DFT results

1. orthorhombic Ge3SnO8 (Immm, No. 71): DFT-PBEsol harmonic mean of the directional hole effective masses 1.311 mₑ
2. orthorhombic Si2CO6 (C222, No. 21): r²SCAN+D3(BJ) computed band gap E_g 6.6 eV
3. trigonal Sc2Ge2Te5 (P-3m1, No. 164), -0.5% biaxial strain in the (11-20) plane: rev-vdW-DF2 cell volume per atom 28 Å³ per atom
4. L10 AlTi, -1.2% biaxial strain in the (100) plane: DFT (LDA) DOS near E_F (about ±0.2 eV) 0.855 states/eV per atom, ⟨v_F⟩ 3.875 10⁵ m/s, E_strained − E_unstrained 3.033 meV per atom, half-trace of the in-plane stress tensor (compression negative) -2.696 GPa